When the (100) surface of matlockite-type BaFI (P4/nmm) (13.8 Å film) is calculated with DFT (PBEsol), the surface energy per unit area is 0.36 J/m^2.

We ran DFT (LDA) on the (010) surface of GeSi2N4 (P21/m) (7.5 Å film) (remark: doubtful: it includes the strain energy of another functional's geometry) and found that its surface energy per unit area is 2.84 J/m^2.